Calculated properties

At the r²SCAN+rVV10 level, Bi2Se (P-3m1) shows an absorption of a small sphere in water (400 to 700 nm) of 7.6 μm²/μm³ and an absorption of a small sphere in water (700 to 1350 nm) of 3.8 μm²/μm³.

According to r2SCAN, ScZr2ZnN (P4/mmm) has an absorption of a small sphere in water (400 to 700 nm) of 12 μm²/μm³ and an absorption of a small sphere in water (700 to 1350 nm) of 4.4 μm²/μm³.

At the r2SCAN level, Ca2NiAl3 (R-3m) shows an absorption of a small sphere in water (400 to 700 nm) of 23 μm²/μm³ and an absorption of a small sphere in water (700 to 1350 nm) of 5.5 μm²/μm³.

According to r2SCAN, BaPd2As2 (P21/m) has an absorption of a small sphere in water (400 to 700 nm) of 29 μm²/μm³ and an absorption of a small sphere in water (700 to 1350 nm) of 6.8 μm²/μm³.